Relaxed structures from a DFT study of interstitial H in amorphous In-Zn oxide (In:Zn = 2:1)

They can include metastable forms and reference structures, such as a clean host or a free molecule. Learned potentials proposed many of the starting structures, and made any amorphous part.

A periodic cell (HIn48O96Zn24, charge -1), relaxed in r2SCAN:
169
Lattice="13.0828 0 0 0 13.0828 0 0 0 13.0828" pbc="T T T"
In 9.021 11.256 0.029
In 8.532 7.869 0.063
Zn 9.677 3.651 0.186
O 10.496 1.843 0.348
O 5.978 8.114 0.435
O 4.705 11.462 0.383
O 0.062 7.694 0.515
O 0.286 2.933 0.554
O 5.446 1.103 0.711
O 2.943 8.97 0.758
O 2.992 3.155 0.868
O 11.016 4.961 0.874
O 0.724 0.115 0.965
In 6.179 10.143 1
O 8.334 13.021 1.043
H 0.258 10.42 1.118
O 8.079 3 1.201
O 8.192 9.662 1.222
O 10.847 10.916 1.239
O 5.37 5.403 1.259
O 10.46 7.906 1.375
O 8.05 6.38 1.607
Zn 1.72 1.749 1.701
Zn 4.279 12.823 1.749
O 1.171 5.325 1.831
In 3.331 5.173 1.962
In 12.495 11.943 1.995
In 7.037 1.143 2.143
In 12.658 3.978 2.249
In 7.051 4.473 2.162
Zn 10.113 1.521 2.251
In 10.063 6.143 2.428
Zn 0.293 7.084 2.35
In 5.823 7.32 2.388
In 9.871 9.566 2.623
O 3.352 11.019 2.818
O 3.084 0.831 2.91
O 3.805 7.089 2.931
In 2.862 8.961 2.885
O 10.997 3.083 3.021
O 5.998 9.422 3.127
O 11.188 0.097 3.193
O 5.636 12.892 3.289
O 0.74 2.392 3.422
O 12.05 5.939 3.408
O 6.236 2.783 3.489
O 0.919 8.511 3.478
O 8.68 1.163 3.724
O 3.526 4.037 3.678
O 8.624 10.93 3.721
Zn 2.278 12.356 3.745
O 9.023 4.923 3.848
O 6.308 5.788 3.822
O 0.426 11.973 3.868
O 9.018 8.048 4.137
Zn 4.581 1.319 4.242
O 11.241 9.935 4.173
In 4.857 11.104 4.263
In 12.762 0.871 4.424
Zn 0.054 9.988 4.373
In 9.65 12.459 4.543
Zn 2.166 3.058 4.602
In 7.484 9.625 4.824
In 10.351 3.648 4.872
In 4.982 4.574 4.938
In 7.967 6.389 4.892
O 3.631 9.307 4.978
In 7.458 2.164 5.129
In 12.941 6.084 5.293
Zn 10.424 8.795 5.477
O 3.225 12.05 5.542
O 11.478 1.994 5.625
O 1.14 4.302 5.739
O 6.638 7.878 5.844
O 5.937 1.066 5.94
O 3.477 2.123 5.851
O 6.11 10.847 5.888
In 4.531 7.813 6.08
O 11.53 4.746 6.241
O 6.398 3.833 6.257
O 4.083 5.843 6.328
O 0.567 10.284 6.268
O 10.944 12.266 6.321
O 0.661 0.713 6.378
O 9.017 2.837 6.373
O 1.289 7.012 6.427
O 11.6 7.577 6.356
O 8.442 12.852 6.432
O 8.903 9.559 6.589
In 2.655 10.27 6.665
O 8.604 6.046 6.813
In 12.875 3.09 6.867
Zn 12.801 11.984 6.909
In 2.682 0.432 6.962
Zn 0.141 8.465 7.082
In 6.402 12.475 7.139
In 10.159 1.12 7.155
In 2.282 5.394 7.391
In 5.2 2.409 7.503
In 7.928 7.98 7.643
O 3.672 8.763 7.699
In 9.383 11.31 7.732
In 7.967 4.225 7.783
In 10.776 6.116 7.752
O 4.641 0.322 8.117
O 11.629 2.122 8.334
O 1.075 3.8 8.416
O 2.481 11.516 8.368
O 3.982 3.81 8.515
O 7.018 2.524 8.656
O 9.874 4.475 8.811
O 0.673 8.953 8.815
O 9.809 0.041 8.93
O 12.512 6.091 8.908
O 9.493 7.359 8.903
O 6.365 8.419 8.895
O 7.338 11.578 8.913
O 12.746 12.171 8.883
O 2.042 1.027 9.048
Zn 2.504 2.834 9.346
O 2.625 6.322 9.33
O 10.286 10.315 9.311
In 13.073 1.154 9.516
O 7.314 5.192 9.686
In 3.802 8.244 9.681
In 0.985 10.695 9.786
In 3.56 12.661 9.838
Zn 10.621 3.068 9.92
Zn 13.025 4.525 9.889
In 0.668 7.33 10.109
Zn 8.224 12.98 10.091
Zn 6.806 6.974 10.235
In 4.067 4.96 10.346
Zn 9.154 5.422 10.43
In 6.683 10.036 10.352
In 11.172 11.906 10.402
In 10.086 8.546 10.454
O 4.577 10.098 10.553
O 12.371 2.939 10.741
In 7.156 3.088 10.679
O 4.949 6.804 10.844
O 2.205 8.606 11.123
O 2.721 3.484 11.155
O 12.031 8.039 11.196
O 7.8 8.372 11.171
O 12.495 0.38 11.345
O 4.487 0.659 11.28
O 9.193 3.491 11.301
O 2.223 11.701 11.265
O 7.404 1.105 11.36
O 5.445 3.82 11.543
O 12.717 10.816 11.502
O 0.36 5.592 11.55
O 9.585 12.516 11.556
O 9.739 6.563 11.826
O 7.015 11.169 12.128
O 10.005 9.549 12.245
In 3.372 10.254 12.311
Zn 0.69 12.353 12.346
Zn 5.993 12.91 12.295
Zn 12.197 1.914 12.517
In 4.283 2.372 12.511
Zn 8.944 1.055 12.594
In 11.731 6.401 12.569
In 1.58 4.337 12.752
Zn 4.897 6.62 12.801
O 3.018 5.987 12.933
Zn 1.925 7.612 12.915
In 12.008 9.459 12.996

A periodic cell (HIn48O96Zn24, charge -1), relaxed in HSE06:
169
Lattice="13.0828 0 0 0 13.0828 0 0 0 13.0828" pbc="T T T"
In 9.014 11.24 0.022
In 8.556 7.854 0.078
Zn 9.674 3.649 0.18
O 10.495 1.843 0.352
O 4.726 11.433 0.392
O 0.291 2.96 0.543
O 0.027 7.701 0.525
O 5.952 8.103 0.461
O 5.455 1.103 0.706
O 2.998 3.15 0.849
O 2.904 9.003 0.759
O 0.672 0.128 0.935
O 11.023 4.963 0.871
In 6.184 10.117 1.002
O 8.291 12.996 1.021
H 0.243 10.452 1.06
O 8.091 3.006 1.227
O 8.19 9.657 1.213
O 10.836 10.915 1.246
O 5.363 5.391 1.274
O 10.421 7.89 1.405
O 8.052 6.349 1.599
Zn 1.711 1.744 1.69
Zn 4.303 12.812 1.748
O 1.175 5.322 1.857
In 3.327 5.178 1.976
In 12.464 11.969 1.983
In 7.04 1.136 2.139
In 12.67 3.983 2.244
In 7.032 4.466 2.152
Zn 10.123 1.561 2.27
In 10.064 6.113 2.418
Zn 0.287 7.093 2.36
In 5.825 7.312 2.398
In 9.871 9.563 2.624
O 3.374 10.996 2.838
O 3.076 0.811 2.877
O 3.816 7.095 2.914
In 2.884 8.956 2.89
O 11.013 3.116 3.039
O 6.013 9.417 3.132
O 11.183 0.116 3.208
O 5.634 12.898 3.301
O 0.742 2.39 3.417
O 12.052 5.948 3.416
O 6.248 2.763 3.469
O 0.948 8.528 3.458
O 8.671 1.162 3.726
O 3.551 4.058 3.696
O 8.653 10.922 3.743
Zn 2.284 12.339 3.734
O 6.326 5.79 3.829
O 0.421 11.984 3.829
O 9.057 4.952 3.881
Zn 4.577 1.34 4.207
O 8.985 8.071 4.157
O 11.261 9.884 4.151
In 4.863 11.103 4.272
In 12.766 0.879 4.42
Zn 0.067 9.994 4.358
In 9.637 12.476 4.544
Zn 2.168 3.079 4.597
In 7.489 9.629 4.828
In 10.356 3.654 4.888
In 7.976 6.401 4.898
In 4.975 4.637 4.965
O 3.654 9.301 5.013
In 7.447 2.177 5.117
In 12.91 6.082 5.299
Zn 10.418 8.795 5.473
O 3.225 12.039 5.543
O 11.495 2.007 5.628
O 1.125 4.308 5.736
O 3.484 2.104 5.819
O 6.649 7.887 5.863
O 6.125 10.863 5.879
O 5.969 1.072 5.969
O 6.388 3.842 6.245
In 4.569 7.855 6.151
O 0.676 0.686 6.347
O 11.522 4.751 6.256
O 4.066 5.89 6.34
O 0.585 10.283 6.262
O 10.94 12.275 6.309
O 9.012 2.827 6.357
O 1.25 7.007 6.419
O 11.583 7.572 6.372
O 8.452 12.839 6.441
O 8.91 9.569 6.599
In 2.663 10.277 6.675
O 8.593 6.051 6.819
In 2.691 0.44 6.931
In 12.864 3.115 6.87
Zn 12.806 11.988 6.893
In 10.165 1.113 7.145
Zn 0.131 8.474 7.082
In 6.41 12.474 7.143
In 2.257 5.429 7.379
In 5.218 2.402 7.495
In 7.962 7.986 7.643
O 3.67 8.784 7.744
In 9.382 11.315 7.734
In 7.97 4.233 7.778
In 10.782 6.121 7.773
O 4.624 0.334 8.11
O 11.634 2.116 8.316
O 1.073 3.83 8.394
O 2.483 11.529 8.374
O 4.003 3.777 8.506
O 7.025 2.548 8.645
O 9.873 4.478 8.802
O 0.662 8.96 8.822
O 9.814 0.039 8.92
O 12.505 6.094 8.932
O 9.51 7.366 8.911
O 6.417 8.417 8.891
O 7.322 11.572 8.91
O 12.74 12.169 8.875
O 2.01 1.053 9.025
Zn 2.487 2.859 9.329
O 2.633 6.301 9.314
O 10.255 10.321 9.325
In 13.051 1.147 9.506
O 7.319 5.19 9.682
In 3.761 8.202 9.713
In 0.984 10.706 9.765
In 3.506 12.733 9.826
Zn 10.621 3.074 9.911
Zn 13.056 4.529 9.907
In 0.64 7.344 10.116
Zn 8.232 12.945 10.098
Zn 6.797 6.974 10.235
In 4.098 4.929 10.307
Zn 9.149 5.419 10.433
In 6.682 10.009 10.357
In 11.172 11.901 10.39
In 10.079 8.548 10.466
O 4.598 9.968 10.615
O 12.369 2.932 10.721
In 7.17 3.075 10.664
O 4.94 6.761 10.841
O 2.726 3.511 11.141
O 2.173 8.563 11.127
O 12.017 8.039 11.202
O 7.803 8.355 11.198
O 2.234 11.678 11.25
O 12.494 0.377 11.326
O 4.458 0.647 11.297
O 7.415 1.1 11.344
O 9.187 3.491 11.294
O 5.453 3.782 11.517
O 12.712 10.811 11.467
O 0.362 5.599 11.568
O 9.598 12.497 11.56
O 9.75 6.553 11.834
O 7.021 11.162 12.1
O 10.015 9.539 12.258
In 3.385 10.248 12.313
Zn 0.684 12.336 12.327
Zn 6.004 12.908 12.293
Zn 12.207 1.909 12.518
In 4.294 2.369 12.512
Zn 8.948 1.03 12.6
In 11.733 6.404 12.571
In 1.601 4.347 12.752
Zn 4.881 6.612 12.809
Zn 1.906 7.623 12.934
O 3.003 5.997 12.984
In 12.015 9.475 12.981

A periodic cell (HIn48O96Zn24, charge -1), relaxed in r2SCAN:
169
Lattice="13.0828 0 0 0 13.0828 0 0 0 13.0828" pbc="T T T"
In 8.292 7.732 0.002
Zn 9.625 3.71 0.134
O 4.989 11.438 0.238
O 6.055 8.004 0.407
O 10.471 1.913 0.458
O 0.286 2.95 0.649
O 0.042 7.864 0.643
O 5.418 1.185 0.666
O 3.241 8.893 0.804
O 3.021 3.254 0.899
O 10.935 4.992 0.866
O 8.041 12.956 0.858
O 8.107 9.707 0.952
O 0.401 11.101 1.016
O 2.307 0.156 1.119
O 10.268 7.872 1.138
O 8.057 2.982 1.164
In 6.067 10.008 1.18
O 10.685 10.8 1.165
O 5.34 5.339 1.266
Zn 4.209 12.88 1.462
Zn 1.732 1.923 1.625
O 7.975 6.314 1.639
O 1.142 5.377 1.747
In 3.303 5.15 2.006
In 6.975 1.183 2.086
In 12.56 4.163 2.176
In 7.016 4.404 2.184
Zn 10.139 1.633 2.347
Zn 1.792 11.764 2.319
In 5.839 7.182 2.377
In 9.986 6.205 2.452
Zn 0.334 7.176 2.51
In 9.678 9.467 2.463
In 12.027 11.538 2.482
O 3.483 10.942 2.672
O 3.846 6.984 3.038
In 3.009 8.884 2.971
O 6.027 9.215 3.12
O 5.155 0.084 3.242
O 11.21 3.022 3.155
O 11.125 0.133 3.318
O 11.9 6.002 3.343
O 0.977 8.868 3.275
O 1.01 2.196 3.439
O 6.264 2.758 3.477
O 8.602 1.153 3.619
O 8.601 10.891 3.643
O 3.617 3.954 3.713
O 9.007 4.812 3.847
O 6.328 5.73 3.85
O 0.519 12.008 3.81
O 11.329 9.963 3.904
H 1.253 6.417 3.989
O 9.155 7.922 3.964
Zn 4.722 1.571 4.405
In 4.527 11.407 4.371
In 12.857 0.86 4.457
Zn 0.194 10.038 4.528
In 9.527 12.486 4.548
Zn 2.187 3.097 4.681
In 8.002 6.367 4.847
In 7.366 9.688 4.777
In 10.454 3.709 4.93
In 4.908 4.759 5.037
O 3.616 9.355 5.046
In 7.529 2.264 5.111
In 0.033 6.072 5.267
Zn 10.495 8.817 5.286
O 11.519 1.991 5.673
O 6.06 11.022 5.694
O 6.69 7.902 5.777
O 3.155 12.031 5.766
O 3.517 2.134 5.886
O 1.233 4.215 5.912
O 6.011 1.166 5.954
O 6.38 3.904 6.246
In 4.616 7.945 6.208
O 11.667 4.779 6.252
O 11.606 7.637 6.294
O 10.922 12.232 6.301
O 8.433 12.93 6.337
O 9.063 2.867 6.373
O 4.066 5.985 6.442
O 8.929 9.565 6.372
O 0.49 10.317 6.4
O 0.631 0.748 6.464
O 8.677 6.061 6.745
O 1.205 6.992 6.723
In 2.586 10.281 6.796
In 2.647 0.479 7.023
In 12.904 3.02 6.986
Zn 12.744 12.055 7.033
In 6.364 12.54 7.098
In 10.176 1.091 7.179
Zn 0.047 8.466 7.237
In 5.187 2.473 7.533
In 2.269 5.394 7.523
In 8.069 8.01 7.55
In 9.324 11.29 7.631
In 10.833 6.134 7.7
In 7.973 4.266 7.754
O 3.705 8.849 7.801
O 4.628 0.404 8.129
O 11.615 2.038 8.429
O 3.883 3.856 8.515
O 2.459 11.571 8.48
O 6.995 2.594 8.638
O 0.954 3.871 8.58
O 7.319 11.475 8.624
O 9.889 4.47 8.742
O 6.455 8.391 8.733
O 9.505 7.3 8.894
O 0.753 8.993 8.906
O 9.709 13.015 8.898
O 12.67 12.223 9.003
O 1.991 1.081 9.079
O 12.373 6.175 9.085
O 10.28 10.155 9.072
Zn 2.403 2.886 9.421
O 2.575 6.335 9.458
O 7.322 5.228 9.638
In 13.028 1.122 9.758
In 3.691 8.214 9.759
Zn 10.537 3.052 9.894
In 1.03 10.772 9.865
In 3.521 12.792 9.888
Zn 12.867 4.571 10.021
Zn 6.794 7.014 10.133
In 6.688 10.041 10.133
In 0.617 7.37 10.215
Zn 8.244 12.898 10.194
Zn 9.19 5.48 10.338
In 4.057 4.982 10.361
In 11.045 11.626 10.379
In 10.044 8.515 10.454
O 4.654 9.931 10.582
In 7.148 3.165 10.658
O 12.209 2.949 10.835
O 4.973 6.814 10.827
O 7.807 8.433 11.103
O 4.56 0.771 11.242
O 2.699 3.533 11.213
O 7.477 1.228 11.334
O 9.172 3.598 11.287
O 12.003 8.131 11.288
O 2.165 8.62 11.254
O 2.377 11.67 11.343
O 12.773 10.954 11.433
O 5.436 3.88 11.544
O 7.292 11.536 11.461
O 9.871 12.785 11.621
O 0.099 0.638 11.736
O 0.246 5.65 11.663
O 9.682 6.626 11.785
O 10.2 10.017 11.848
Zn 6.113 13.014 12.232
In 3.497 10.205 12.315
In 4.246 2.431 12.491
Zn 8.937 1.149 12.636
Zn 12.137 1.972 12.594
Zn 0.961 12.322 12.643
In 11.644 6.578 12.709
In 1.543 4.42 12.778
Zn 4.861 6.591 12.789
In 12.109 9.662 12.925
In 8.958 11.332 12.908
O 2.997 6.043 12.971
Zn 1.916 7.688 13.061

A periodic cell (HIn48O96Zn24, charge -1), relaxed in HSE06:
169
Lattice="13.0828 0 0 0 13.0828 0 0 0 13.0828" pbc="T T T"
In 8.288 7.734 0.005
Zn 9.61 3.712 0.124
O 4.991 11.415 0.26
O 6.053 7.995 0.42
O 10.471 1.923 0.451
O 0.01 7.886 0.633
O 5.426 1.193 0.664
O 0.292 2.977 0.654
O 10.918 5.014 0.849
O 3.207 8.927 0.807
O 8.038 12.959 0.839
O 3.029 3.263 0.894
O 8.1 9.714 0.943
O 0.368 11.12 1.015
O 2.312 0.158 1.117
O 10.234 7.875 1.143
O 8.047 3.003 1.171
In 6.07 9.99 1.183
O 10.671 10.8 1.168
O 5.335 5.335 1.281
Zn 4.218 12.884 1.46
Zn 1.737 1.934 1.633
O 7.968 6.306 1.634
O 1.138 5.385 1.752
In 3.298 5.161 2.019
In 6.995 1.202 2.062
In 12.529 4.213 2.136
In 7.001 4.41 2.183
Zn 1.781 11.769 2.307
Zn 10.175 1.642 2.352
In 9.97 6.214 2.447
In 5.845 7.177 2.382
Zn 0.295 7.19 2.501
In 9.668 9.47 2.457
In 12.007 11.536 2.485
O 3.454 10.929 2.713
O 3.857 6.997 3.021
In 3.016 8.88 2.987
O 6.054 9.201 3.111
O 5.143 0.073 3.245
O 11.241 3.045 3.155
O 11.132 0.131 3.334
O 11.884 6.025 3.317
O 1.003 8.813 3.32
O 1.07 2.119 3.471
O 6.284 2.747 3.467
O 8.607 1.154 3.608
O 3.627 3.99 3.733
O 8.621 10.88 3.663
O 0.502 11.989 3.802
O 9.037 4.836 3.865
O 6.344 5.734 3.856
O 11.339 9.944 3.881
H 1.256 6.308 4.006
O 9.143 7.929 3.961
Zn 4.746 1.565 4.408
In 4.514 11.414 4.379
In 12.876 0.841 4.471
Zn 0.201 10.036 4.517
In 9.519 12.494 4.543
Zn 2.204 3.097 4.689
In 8.012 6.378 4.849
In 7.364 9.692 4.78
In 10.47 3.71 4.927
In 4.917 4.79 5.048
In 7.535 2.263 5.101
O 3.636 9.349 5.074
In 0.041 6.058 5.272
Zn 10.491 8.814 5.276
O 11.544 1.997 5.671
O 6.068 11.042 5.67
O 6.693 7.914 5.782
O 3.188 12.024 5.808
O 3.536 2.119 5.889
O 1.243 4.189 5.937
O 6.035 1.17 5.964
O 6.376 3.901 6.237
O 11.672 4.784 6.246
In 4.633 7.959 6.245
O 9.07 2.859 6.348
O 11.599 7.634 6.298
O 10.921 12.234 6.3
O 8.439 12.92 6.325
O 4.069 6.004 6.444
O 8.927 9.571 6.377
O 0.52 10.303 6.398
O 0.642 0.713 6.463
O 8.663 6.069 6.745
O 1.183 6.96 6.744
In 2.604 10.285 6.817
In 2.653 0.489 7.018
In 12.901 3.032 6.992
Zn 12.749 12.038 7.036
In 6.36 12.538 7.087
In 10.193 1.084 7.161
Zn 0.058 8.462 7.23
In 5.194 2.471 7.524
In 2.27 5.391 7.525
In 8.091 8.015 7.546
In 9.313 11.303 7.627
In 7.976 4.272 7.742
In 10.846 6.138 7.704
O 3.701 8.844 7.828
O 4.622 0.416 8.131
O 11.626 2.028 8.413
O 3.888 3.841 8.511
O 2.462 11.565 8.504
O 6.99 2.622 8.628
O 0.952 3.875 8.581
O 7.301 11.485 8.616
O 9.887 4.474 8.721
O 6.49 8.406 8.725
O 9.522 7.311 8.886
O 0.719 8.997 8.921
O 9.699 13.03 8.872
O 12.661 12.213 9.012
O 1.974 1.09 9.076
O 12.358 6.17 9.107
O 10.223 10.173 9.091
Zn 2.395 2.894 9.425
O 2.582 6.318 9.453
O 7.327 5.236 9.624
In 13.015 1.111 9.753
In 3.672 8.188 9.778
Zn 10.535 3.058 9.873
In 1.027 10.768 9.867
In 3.492 12.821 9.888
Zn 12.892 4.572 10.038
Zn 6.782 7.022 10.123
In 6.687 10.038 10.13
In 0.593 7.376 10.216
Zn 8.239 12.893 10.178
In 4.069 4.963 10.337
Zn 9.186 5.486 10.326
In 11.043 11.61 10.376
In 10.027 8.517 10.46
In 7.155 3.167 10.641
O 4.674 9.86 10.617
O 12.2 2.942 10.815
O 4.966 6.784 10.823
O 7.801 8.432 11.111
O 2.704 3.553 11.218
O 2.152 8.596 11.245
O 4.527 0.761 11.263
O 7.483 1.235 11.315
O 9.163 3.605 11.271
O 11.983 8.134 11.284
O 2.383 11.65 11.339
O 12.767 10.946 11.423
O 7.284 11.532 11.448
O 5.437 3.855 11.518
O 9.862 12.761 11.599
O 0.087 0.636 11.725
O 0.246 5.659 11.682
O 9.673 6.634 11.783
O 10.198 10.012 11.854
Zn 6.119 13.026 12.226
In 3.509 10.202 12.314
In 4.251 2.437 12.493
Zn 8.952 1.13 12.618
Zn 12.154 1.995 12.586
Zn 0.965 12.327 12.635
In 11.631 6.595 12.698
In 1.56 4.441 12.79
Zn 4.855 6.584 12.792
In 12.097 9.677 12.918
In 8.946 11.326 12.894
O 2.992 6.058 13.01
Zn 1.904 7.705 13.068
